Calculated properties

compound; theory; result
oxygen on Re(0001) at -1% strain; BEEF-vdW (VASP); "adsorption energy of oxygen at a coverage of 1/4 ML -3.37 eV; O–surface stretching frequency at 1/4 ML 539 cm^-1"
Be hop in a-SiO₂ (model E, site 50, O–Si⁴⁺–O pathway, θ(Si–O–Si) = 125°, 131°); HSE06 (VASP, on a learned potential's structure); "formation energy referenced to the atom in crystalline Si -0.115 eV; hopping barrier 2.32 eV"
O/Pd(1 ML)/Ru(0001) (100 L O₂ dosed at 300 K); the mean of r²SCAN and BEEF-vdW; "E_ads of the last O atoms -0.765 eV; average E_ads of O -0.759 eV"
molybdenum (110) surface with adsorbed O from an O₂ exposure of 3 × 10⁻⁶ Torr·s at 350 K; kinetic Monte Carlo on PET-MAD (a learned potential); surface coverage of O atoms 0.54 ML
Si(001)/SiO₂ interface (model A, ε = -5.0%) with Si hopping via O-Si⁴⁺-O around site 3 (θ(Si-O-Si) = 124°, 162°); PET-MAD (a learned potential); "formation energy referenced to the atom in crystalline Si 4.31 eV; energy after the jump minus energy before 0.500 eV"
oxygen on Os(0001) at +4% strain; PET-MAD (a learned potential); "adsorption energy of oxygen at a coverage of 1/4 ML -3.85 eV; incremental adsorption energy of O from 1/4 to 1/2 ML coverage -3.33 eV; energy of adsorption of additional oxygen from 1/2 up to 1 monolayer coverage -2.72 eV; O–surface stretching frequency at 1/4 ML 485 cm^-1"
O migration along Si²⁺–CH₂–Si⁴⁺ (CH₂ replacing O) at a thick Si(001)/SiO₂ interface (model F, across 28, ∠Si–O–Si = 167°); PET-MAD (a learned potential); "energy after the jump minus energy before -0.160 eV; hopping barrier 1.98 eV"
Pb migrating along the Si⁰–Si³⁺–O path at the Si(001)/SiO₂ interface (model A, entry 5, Si–Si distance 2.33 Å, Si–O–Si angle 131°) under +4.2% strain; PET-MAD (a learned potential); "formation energy referenced to the atom in crystalline Si 2.14 eV; energy after the jump minus energy before 0.932 eV"
oxidative addition of the H₃Si–OH bond to AlCl; ωB97M-V (Psi4); "E_bind of the complex 29.89 kJ mol⁻¹; insertion TS energy relative to isolated reactants 47.18 kJ mol⁻¹; overall reaction energy -105.72 kJ mol⁻¹"
Σ5(310) Cu grain boundary with C at both interstitial site 1 and the tight substitutional site; PET-MAD (a learned potential); "grain boundary segregation energy per defect -0.329 eV; GB energy 0.423 J/m²; GB expansion e_GB 0.678 Å"
O hopping along Si³⁺-O-Ge(for Si³⁺) at a Si(110)/SiO2 interface, model D (across 13: Si-O-Si 137°); PET-MAD (a learned potential); "formation energy referenced to the atom in crystalline Si 4.72 eV; energy after the jump minus energy before -0.0812 eV"
a-Ti₀.₅₀Si₀.₅₀/Si contact sample #7 with Si-site In in the film (site #11, neighbors 7 × Ti, 2 × Si); a tunnelling model on r²SCAN (VASP, relaxed, spin orbit: False); log10 of the specific contact resistivity in Ω·cm² -8.85
elementary carbon jump along O–Si⁴⁺–O in the amorphous SiO₂ network (model A, around site 79, intertetrahedral Si–O–Si angles 137° and 138°); HSE06; "energy after the jump minus energy before 0.0214 eV; hopping barrier 2.84 eV"
As diffusion via Si¹⁺–Si¹⁺–O at the Si(110)/SiO₂ interface (model A, entry 29, d(Si–Si) = 2.38 Å, ∠Si–O–Si = 143°) at strain ε = -1.2%; PET-MAD (a learned potential); "formation energy referenced to the atom in crystalline Si 3.00 eV; energy after the jump minus energy before 0.891 eV"
elementary magnesium diffusion step from O to O past Si⁴⁺ at the interface of SiO₂ with (001)-oriented silicon (structural model A, site 15, Si-O-Si bridges of 140° and 139°); PET-MAD (a learned potential); "formation energy referenced to the atom in crystalline Si 0.276 eV; hopping barrier 1.03 eV"
Σ3 twist (110) molybdenum grain boundary with an impurity O atom occupying interstice 1; LDA (Quantum ESPRESSO, on a learned potential's structure); "grain boundary segregation energy per defect -1.43 eV; GB energy -0.393 J/m²"